{"compound": "rock-salt AlAs", "space_group": "Fm-3m", "method": "DFT (LDA)", "density of states N(E) averaged over approximately EF ± 0.2 eV [states/eV per atom]": 0.400, "mean Fermi speed [10⁵ m/s]": 7.634, "total energy per atom referenced to the wurtzite (B4) structure [meV atom⁻¹]": 208.8}
{"compound": "Cd2In", "space_group": "I4/mmm, No. 139", "method": "DFT-PBEsol", "density of states N(E) averaged over approximately EF ± 0.2 eV [states/eV per atom]": 0.356, "mean Fermi speed [10⁵ m/s]": 12.11}